r2SCAN+rVV10 predicts that monoclinic hafnium oxide (101̄) with a fluorite-type nickel disilicide (111) overlayer (remark: this method failed a lab check: work of separation) has a work per unit area to separate the interface into two free surfaces of 1.34 J/m2.
r2SCAN+rVV10 gives orthorhombic Sr₃P₄(010) with a cubic strontium titanate (110) overlayer a work per unit area to separate the interface into two free surfaces of 0.86 J/m2, a minimum distance across the interface d_min of 2.33 angstrom and an interface dipole potential step ΔV of 0.80 eV.